r2SCAN+U gives triclinic Hf<sub>2</sub>TiO<sub>5</sub> [P1, No. 1] a mass per unit volume of 8.18 g/cm^3.

r2SCAN meta-GGA predicts that orthorhombic InGa<sub>2</sub>Ge<sub>3</sub> [Amm2, No. 38] has a mass per unit volume of 5.96 g/cm^3, an energy relative to the most stable decomposition products of 62 meV/atom, an E<sub>coh</sub> of 3.22 eV atom⁻¹ and a DOS at E<sub>F</sub> of 0.21 per eV per atom.

r2SCAN meta-GGA predicts that cubic BaRuBe<sub>12</sub> [Fm-3c, No. 226] has a mass per unit volume of 3.53 g/cm^3, an energy relative to the most stable decomposition products of 270 meV/atom, an E<sub>coh</sub> of 3.72 eV atom⁻¹ and a DOS at E<sub>F</sub> of 0.35 per eV per atom.

r2SCAN meta-GGA predicts that orthorhombic TiTaN<sub>3</sub> [Pnma, No. 62] has a mass per unit volume of 9.50 g/cm^3, an energy relative to the most stable decomposition products of 141 meV/atom, an E<sub>coh</sub> of 6.74 eV atom⁻¹ and a DOS at E<sub>F</sub> of 0.05 per eV per atom.

r2SCAN meta-GGA gives orthorhombic Ba<sub>2</sub>Sr<sub>2</sub>BeO<sub>5</sub> [Immm, No. 71] a mass per unit volume of 5.46 g/cm^3, an energy relative to the most stable decomposition products of 76 meV/atom and an E<sub>coh</sub> of 5.41 eV atom⁻¹.

r2SCAN+rVV10 gives orthorhombic TbTiTaN<sub>4</sub> [Pbca, No. 61] a mass per unit volume of 9.23 g/cm^3 and an energy relative to the most stable decomposition products of -4 meV/atom.

r2SCAN meta-GGA gives monoclinic AuGaZrO<sub>4</sub> [C2/m, No. 12] a mass per unit volume of 7.01 g/cm^3, an energy relative to the most stable decomposition products of 101 meV/atom and an E<sub>coh</sub> of 5.60 eV atom⁻¹.

r2SCAN meta-GGA predicts that hexagonal Mn<sub>3</sub>Fe<sub>3</sub>Si<sub>2</sub>B [P-62m, No. 189] has a mass per unit volume of 6.45 g/cm^3, an energy relative to the most stable decomposition products of 65 meV/atom, an E<sub>coh</sub> of 4.63 eV atom⁻¹ and a DOS at E<sub>F</sub> of 0.59 per eV per atom.

r2SCAN+rVV10 gives monoclinic HfTiSbSe<sub>6</sub> [C2/m, No. 12] a mass per unit volume of 5.95 g/cm^3, an energy relative to the most stable decomposition products of 37 meV/atom and an E<sub>coh</sub> of 4.40 eV atom⁻¹.

Experiment gives TaN (hexagonal, P-62m) a cohesive energy of 7.8 eV per atom (atomization enthalpy at 298 K, thermochemical cycle). Experiment gives TaN (phase not stated) a density of 13.7 g/cm³. r2SCAN meta-GGA gives hexagonal tantalum(III) nitride [P-6, No. 174] a mass per unit volume of 14.65 g/cm^3, an E<sub>coh</sub> of 7.70 eV atom⁻¹ and a DOS at E<sub>F</sub> of 0.06 per eV per atom.

r2SCAN meta-GGA gives tetragonal Mn<sub>3</sub>Ir<sub>7</sub>Al<sub>6</sub> [P4mm, No. 99] a mass per unit volume of 12.75 g/cm^3, an energy relative to the most stable decomposition products of 24 meV/atom, an E<sub>coh</sub> of 5.91 eV atom⁻¹ and a DOS at E<sub>F</sub> of 0.21 per eV per atom.

r2SCAN meta-GGA predicts that tetragonal Al<sub>2</sub>MoO<sub>6</sub> [P4<sub>2</sub>/mnm, No. 136] (no spin) has a mass per unit volume of 4.73 g/cm^3 and an E<sub>coh</sub> of 6.03 eV atom⁻¹.

r2SCAN+U gives triclinic MnFe<sub>3</sub>F<sub>10</sub> [P1, No. 1] a mass per unit volume of 3.70 g/cm^3 and an energy relative to the most stable decomposition products of 29 meV/atom.

r2SCAN meta-GGA predicts that hexagonal Ag<sub>3</sub>AlGe<sub>2</sub> [P6<sub>3</sub>/mmc, No. 194] has a mass per unit volume of 7.88 g/cm^3, an energy relative to the most stable decomposition products of 223 meV/atom, an E<sub>coh</sub> of 3.15 eV atom⁻¹ and a DOS at E<sub>F</sub> of 0.32 per eV per atom.

r2SCAN+rVV10 predicts that triclinic MgZrAs<sub>2</sub>Se<sub>6</sub> [P1, No. 1] has a mass per unit volume of 4.79 g/cm^3, an energy relative to the most stable decomposition products of 126 meV/atom and an E<sub>coh</sub> of 3.72 eV atom⁻¹.

r2SCAN meta-GGA predicts that orthorhombic Sr<sub>3</sub>SnOSe<sub>4</sub> [Pna2<sub>1</sub>, No. 33] has a mass per unit volume of 4.96 g/cm^3, an energy relative to the most stable decomposition products of 98 meV/atom and an E<sub>coh</sub> of 4.27 eV atom⁻¹.